crystal, symmetry, case, theory, a-axis length [Å], density [g/cm³], mean nearest-neighbour (NN) spacing [Å], average As-site bond length (6 nearest neighbors) [Å]
Pb2TiAsO6, Fm-3m, at 4 GPa, r²SCAN, 7.831, 8.757, 2.115, 1.950